Formula; Space group; Case; Theory; Remark; Result; experiment
AcFI2; -; sheet; TASK; -; electron affinity 2.17 eV; -
monoclinic KNaPuCl₆; Cm; -; TASK; -; net magnetic moment 0.44 μB per atom; -
monoclinic Sr₂SnF₈; C2/m; Sb atom occupying a Sn lattice site, 1 in 4; DFT (PBEsol); doubtful: two programs disagree under PBEsol; substitution energy 2.01 eV; -
tetragonal Ti₂PdZn; I4/mmm; (100) face, 7.7 Å film; DFT (r2SCAN); -; density of states within about 0.2 eV of the Fermi level 1.244 states/eV per atom; -
orthorhombic Cu₄In₄Se₇S; Imm2; -; WC; doubtful: it includes the strain energy of another functional's geometry; formation energy -0.39 eV per atom; -
C15 TiCr₂; -; Hf atom occupying a Ti lattice site, 1 in 8; PBEsol+DMFT; -; "largest lasting moment of a d shell in the paramagnet 0.120 μB; largest instantaneous moment of a d shell 1.997 μB"; -
tetragonal Ca₃Mg₄; I4/mmm; (101) face, 11.1 Å film; DFT (r2SCAN); -; work function 3.27 eV; -
monoclinic ordered GaP₀.₇₅As₀.₂₅; Cc; -; TPSSh; -; "theoretical widest gap near the Fermi level 1.831 eV; theoretical gap between filled and empty levels 1.831 eV"; GaP0.75As0.25 (alloy, F-43m): band gap = 2.12 eV (300 K, indirect, single-crystal epitaxial film, optical measurement)